First-principles data

Crystal; Case; Functional; Remark; Thermochemical threshold energy at 0 K [eV]
gas-phase dissociative electron attachment e⁻ + Ga(hfac) → Ga⁻ + hfac; hfac: hexafluoroacetylacetonato; r2SCAN-D4//ωB97X-D3(BJ); "not checked against measurements; an atom's spin-orbit lowering may be too small"; 4.19
ion-pair production in the gas phase (e + C₃H₆ → C₂H₃⁺ + CH₃⁻ + e); parent molecule: propene; CCSD(T)//ωB97X-D3(BJ); not checked against measurements; 12.84
reaction SnF₂(OH)(g) + e⁻ → SnF₂⁻(g) + OH(g); -; r2SCAN-D4//ωB97X-D3(BJ); not checked against measurements; 0.56
gas-phase reaction e + B(AsH₃) → AsH₃⁺ + B + 2e; -; B2GP-PLYP-D3(BJ)//ωB97X-D3(BJ); not checked against measurements; 9.86